DFT-LDA predicts that Ar (space group #225) (4 GPa) has a modulus of rigidity (Hill average) of 11.56 GPa, a VRH Young's modulus of 30.66 GPa, an elastic modulus C11 of 37.84 GPa, an elastic modulus C12 of 25.20 GPa and an elastic modulus C44 of 17.31 GPa. Experimentally, Ar (solid, Fm-3m) at ambient pressure has a shear modulus of 1 GPa (76.8 K, Hill average of single-crystal elastic constants) and a Young's modulus of 3.5 GPa (0 K).
PET-OMat-S (machine-learned potential) gives AlCo5 (space group #123) a modulus of rigidity (Hill average) of 74.07 GPa, a VRH Young's modulus of 195.0 GPa, an elastic modulus C11 of 255.7 GPa, an elastic modulus C12 of 100.3 GPa, an elastic modulus C13 of 170.0 GPa and an elastic modulus C33 of 200.8 GPa.
SevenNet-0 (machine-learned potential) predicts that CoIr2W (space group #40) has a modulus of rigidity (Hill average) of 83.37 GPa, a VRH Young's modulus of 228.3 GPa, a Poisson's ratio (Voigt–Reuss–Hill average) of 0.369, a vL (polycrystal) of 4.630 km/s, a transverse elastic wave velocity in the polycrystal of 2.110 km/s and a Debye temperature from elastic wave velocities of 294.5 K.
PET-OMat-S (machine-learned potential) gives Ni3Pt5Si4 (space group #5) a modulus of rigidity (Hill average) of 48.22 GPa, a VRH Young's modulus of 132.9 GPa, a total energy with respect to the I-42m configuration with 75% unlike-atom pairs of 21.36 meV/atom, a Poisson's ratio (Voigt–Reuss–Hill average) of 0.378, a vL (polycrystal) of 4.533 km/s and a transverse elastic wave velocity in the polycrystal of 2.008 km/s.
GGA-PBEsol gives PtSiTi (space group #189) a modulus of rigidity (Hill average) of 101.0 GPa, a VRH Young's modulus of 260.4 GPa, a ΔE relative to Pnma of 46.97 meV/atom, a Poisson's ratio (Voigt–Reuss–Hill average) of 0.288, a vL (polycrystal) of 5.752 km/s and a transverse elastic wave velocity in the polycrystal of 3.136 km/s.
r2SCAN+rVV10 predicts that CdGeI4 (space group #12) has a modulus of rigidity (Hill average) of 9.23 GPa, a VRH Young's modulus of 23.60 GPa and a Poisson's ratio (Voigt–Reuss–Hill average) of 0.278.
MACE-MPA-0 (machine-learned potential) predicts that Ag4SSeSi2Te6Zn2 (space group #1) has a modulus of rigidity (Hill average) of 12.98 GPa, a VRH Young's modulus of 35.09 GPa, a Poisson's ratio (Voigt–Reuss–Hill average) of 0.352, a vL (polycrystal) of 3.260 km/s, a transverse elastic wave velocity in the polycrystal of 1.558 km/s and a Debye temperature from elastic wave velocities of 169.8 K.
SevenNet-0 (machine-learned potential) predicts that Co3Ru3TaTi (space group #115) has a modulus of rigidity (Hill average) of 38.04 GPa, a VRH Young's modulus of 107.8 GPa, an elastic modulus C11 of 243.0 GPa, an elastic modulus C12 of 214.2 GPa, an elastic modulus C13 of 193.3 GPa and an elastic modulus C33 of 261.1 GPa.
PET-OMat-S (machine-learned potential) gives InIrY (space group #12) (remark: doubtful: it relaxed to a cell whose proportions differ from the given one's by over 8%) a modulus of rigidity (Hill average) of 31.06 GPa, a VRH Young's modulus of 81.96 GPa, a Poisson's ratio (Voigt–Reuss–Hill average) of 0.319, a vL (polycrystal) of 3.500 km/s, a transverse elastic wave velocity in the polycrystal of 1.803 km/s and a Debye temperature from elastic wave velocities of 211.6 K.
r²SCAN predicts that I6In2NaY (space group #146) has a modulus of rigidity (Hill average) of 4.18 GPa, a VRH Young's modulus of 11.36 GPa, an elastic modulus C11 of 20.74 GPa, an elastic modulus C12 of 14.63 GPa and an elastic modulus C13 of 9.94 GPa.
SevenNet-0 (machine-learned potential) predicts that Ag6InGe (space group Fmmm) has a modulus of rigidity (Hill average) of 10.16 GPa, a VRH Young's modulus of 29.32 GPa, a Poisson's ratio (Voigt–Reuss–Hill average) of 0.442, a vL (polycrystal) of 3.263 km/s, a transverse elastic wave velocity in the polycrystal of 1.049 km/s and a Debye temperature from elastic wave velocities of 133.8 K.
SevenNet-0 (machine-learned potential) predicts that PtCu3Al6 (space group P3m1) has a modulus of rigidity (Hill average) of 21.10 GPa, a VRH Young's modulus of 59.70 GPa, an elastic modulus C11 of 148.4 GPa, an elastic modulus C12 of 104.7 GPa, an elastic modulus C13 of 89.90 GPa and an elastic modulus C33 of 187.0 GPa.
MACE-MPA-0 (machine-learned potential) gives CdClSbTe2 (space group #12) a modulus of rigidity (Hill average) of 8.27 GPa, a VRH Young's modulus of 20.93 GPa, a Poisson's ratio (Voigt–Reuss–Hill average) of 0.265, a vL (polycrystal) of 2.252 km/s, a transverse elastic wave velocity in the polycrystal of 1.273 km/s and a Debye temperature from elastic wave velocities of 129.9 K.
PET-OMat-S (machine-learned potential) predicts that NbV5W4 (space group #123) has a modulus of rigidity (Hill average) of 42.05 GPa, a VRH Young's modulus of 118.5 GPa, an elastic modulus C11 of 315.4 GPa, an elastic modulus C12 of 176.1 GPa, an elastic modulus C13 of 166.2 GPa and an elastic modulus C33 of 306.2 GPa.
PET-OMAD-S (machine-learned potential) predicts that Cu2Hg2S3Te (space group #8) has a modulus of rigidity (Hill average) of 13.27 GPa, a VRH Young's modulus of 37.25 GPa, a Poisson's ratio (Voigt–Reuss–Hill average) of 0.404, a vL (polycrystal) of 3.437 km/s, a transverse elastic wave velocity in the polycrystal of 1.382 km/s and a Debye temperature from elastic wave velocities of 165.1 K.
MACE-MPA-0 (machine-learned potential) predicts that Co5CrCu2 (space group #139) has a modulus of rigidity (Hill average) of 94.24 GPa, a VRH Young's modulus of 241.1 GPa, an elastic modulus C11 of 246.6 GPa, an elastic modulus C12 of 139.5 GPa, an elastic modulus C13 of 145.7 GPa and an elastic modulus C33 of 289.7 GPa.